First-principles data

According to r2SCAN, perovskite PdLaO₃ (r2SCAN structure, axes c < a < b) has a ballistic conductance per area (across the (111) plane) of 0.413 ×10¹⁵ S/m².
At the rev-vdW-DF2//r²SCAN+rVV10 level, the reaction N-[C4H8O]* + Hf(MeCp)2Me(OMe) → N-Hf(MeCp)2(OMe)* + [C4H8O]Me* (Hf(MeCp)2Me(OMe) = methoxo(methyl)bis(methylcyclopentadienyl)hafnium) at a full inhibitor layer of butanal (bound by butanal → C4H8O*; 0.9 per nm²) on a-Si₃N₄ with 4.3 NH₂/nm² and 4.3 NH/nm² (1.16 nm² cell) (remark: not checked against measurements; a structure isn't fully relaxed; from a constrained structure, not a true saddle; its edge-sharing tetrahedra may be unusually reactive; one patch of a glass that a learned potential made; the slab has a lower form) shows a transition-state energy (relative to the separated reactants) of 3.36 eV and an activation barrier (from the adsorbed state) of 4.34 eV.
At the ωB97M-V//r²SCAN+rVV10 level, acetylacetone (enol) adsorbed on fluorinated rutile SnO2(110), with 4.7 terminal F and 4.7 bridging F per nm² (coverage 0.78 per nm², intact) (remark: not checked against measurements; depends on the slab's thickness) shows an adsorption energy (negative if bound) of -1.02 eV.
According to r2SCAN, an O atom (bonded to 1 In and 3 Ga at 1.88 to 2.34 Å) in amorphous indium-gallium oxide (1:2 In:Ga) (defect-free, quenched sample 1) (remark: such values missed their lab check; a learned potential made the glass) has a quadrupole coupling C_Q of ¹⁷O of -2.97 MHz and a field-gradient asymmetry η of 0.79.
According to r²SCAN+rVV10, the band of the C-H stretch of CH2 bonded to C and N (the lower in wavenumber of 2 such; 5 modes per cell) at the reacting site after the step N-H* + Hf(NEtMe)4 → N-Hf(NEtMe)3* + HNEtMe on NH₂-functionalized (101) face of α-cristobalite SiO₂ (4.9 groups/nm²) (1.6 nm² cell) (remark: not checked against measurements; one of several forms of this termination; the product may have lower forms) has an infrared intensity (per cell, field normal to the surface) of 54 km/mol.
At the harmonic transition-state theory on rev-vdW-DF2 level, the reaction cyclo[C(CH2CH3)(SiH3)CHCHCHCH]* → cyclo[C(CH2CH3)(SiH2)CHCHCHCH]* + H* on Si-terminated NiSi2(111) (remark: this method missed its lab check on barriers) shows a log10 of the forward rate constant in s⁻¹ (200 °C) of 3.1, a log10 of the forward rate constant in s⁻¹ (300 °C) of 5.1, a log10 of the forward rate constant in s⁻¹ (400 °C) of 6.5, a log10 of the backward rate constant in s⁻¹ (300 °C, per site at unit coverages) of -0.5 and a log10 of the reaction probability per collision from the gas (300 °C) of -6.3.
At the ωB97X-D3(BJ) level, gaseous GaBrI (name: bromoiodogallium) shows a zero-point energy of 0.038 eV.
At the ωB97M-V//ωB97X-D3(BJ) level, ion-pair production in the gas phase (e + ZrOF → ZrO⁺ + F⁻ + e) (remark: not checked against measurements) shows a thermochemical threshold energy at 0 K of 9.62 eV.
At the HSE06 level, an Oᵢ-Oᵢ pair in cubic diindium trioxide (charge +1, spin 1/2, about C1 symmetry, nucleus: O with 1 O at 1.33 Å and 2 In at 2.20 to 2.31 Å, part of the defect and with the most spin) shows an isotropic ¹⁷O hyperfine coupling a of -50.0 MHz, an axial ¹⁷O hyperfine coupling b (A∥ = a + 2b) of -100 MHz, a quadrupole coupling eQVzz/h of ¹⁷O of 14.5 MHz, a field-gradient asymmetry η of 0.84, a net spin on the atom (in its Voronoi cell) of 0.570 electrons and a net s spin on the atom (in its PAW sphere) of 0.010 electrons.
At the r2SCAN level, a Zn atom (bonded to 4 O; 3.95 Å from the defect) at an O vacancy holding one H (charge +1; as H on metal; the missing O was bonded to 1 In, 1 Ga and 1 Zn; nearest metals In at 1.8 Å, Zn at 2.5 Å, Ga at 2.6 Å, In at 3.2 Å and Zn at 3.4 Å) in In-Ga-Zn oxide (amorphous, 1:1:4 metal atomic ratio) (remark: not checked against measurements; a learned potential made the glass; without the cell's charged background, about 0.2 eV higher per unit of positive charge; with the core hole its sign may differ) shows an initial-state Zn 1s binding-energy shift (relative to its element's mean in the defect-free film) of -0.38 eV and an initial-state Zn 1s binding-energy shift (relative to the same atom without the defect) of -0.05 eV.
According to RPBE//rev-vdW-DF2, cleavage of bromine from surface-bound SiHBr₃, with SiHBr₂ and Br both staying adsorbed, on NbSi₂(10-12) terminated by silicon (remark: a lower path, on which other bonds change too, may exist; further bonds break past the saddle) has an energy of the transition state relative to the gas-phase reactant of 0.74 eV.
At the RPBE//r²SCAN+rVV10 level, hydroxyl-terminated alpha-Al₂O₃ (0001) (15.3 bridging OH per nm²) at a HF coverage of 1.5 per nm² (1.37 nm² cell) (remark: a rebuilt layer, which a real surface needn't reach) shows a shift of the vacuum level from the unmodified surface (against the potential deep in the slab) of 0.34 eV.
At the r²SCAN+rVV10//rev-vdW-DF2 level, the reaction CH3CH2CH2CH2* → CH3CH2CH2CH* + H* on Al/Ir-terminated IrAl(110) (remark: the same calculation in rev-vdW-DF2 missed its lab check) shows an activation barrier from the adsorbed reactant of 0.56 eV.
According to transition-state theory on ωB97M-V//r²SCAN+rVV10, the reaction Ge2H6 → GeH2(GeH3)* + H* on Si0.5Ge0.5(100)-(2×1), with one Cl on each dimer atom (1.22 nm² cell, gas at 10 Pa) (remark: r2SCAN+rVV10 missed its lab check on sticking probabilities; a lower, reacted state exists; one random arrangement of the alloy; the product can fall back, so it assumes a further step that takes 1 s; with estimated vibrations) has a log10 of the net rate per site in s⁻¹, ignoring competing reactions (150 °C) of -19.4, a log10 of the net rate per site in s⁻¹, ignoring competing reactions (250 °C) of -15.7, a log10 of the net rate per site in s⁻¹, ignoring competing reactions (350 °C) of -13.8 and a log10 of the net rate per site in s⁻¹, ignoring competing reactions (450 °C) of -13.6.
According to harmonic transition-state theory on rev-vdW-DF2, the reaction MoOCl4* → MoCl4* + O* on Mo(321) precovered with 10.8 O per nm² (1.11 nm² cell) (remark: this method missed its lab check on clean surfaces' barriers; the layer rearranges into a higher form than its reference, and a lower one may exist; the barrier may be far too high, as the top wasn't joined to the reactant; no saddle, as the path falls straight to the products; may be too fast, as any rise to the separated fragments isn't counted) has a log10 of the reaction probability per collision from the gas (300 °C, if the layer doesn't block it) of 0.0.
According to PBEsol, Ga/Ta-codoped Hf₀.₅Zr₀.₅O₂ in the antipolar Pbca phase, 12.5 cation% Ga and 12.5 cation% Ta (stress-free, one quasi-random Hf12Zr12Ga4Ta4O64 cell) (remark: not checked against measurements) has a shortest edge of the pseudocubic cell of 4.957 Å, a middle edge of the pseudocubic cell of 5.021 Å and a longest edge of the pseudocubic cell of 5.185 Å.